Simulation summary

At the DFT (PBEsol) level, a neutral carbon vacancy (site 2 of 2) in hexagonal CNNb2 (No. 187) (48-atom supercell, referenced to the pure elements) shows a formation energy of 0.67 eV. At the PET-OMat-S (machine-learned potential) level, a neutral nitrogen vacancy (next to 4 In) in trigonal AlAsIn2N2 (No. 156) (24-atom supercell, referenced to the pure elements) shows a formation energy of 1.03 eV. At the DFT (r2SCAN) level, a neutral H interstitial in Na2AgP (Cmcm) (32-atom cell, from the pure elements) shows a formation energy of 0.94 eV. At the DFT-LDA level, neutral antisite gold on the silver sublattice in orthorhombic AgAu2 (No. 62) (Au-rich limit, 24-atom supercell) (remark: doubtful: it includes the strain energy of another functional's geometry) shows a formation energy of 0.01 eV.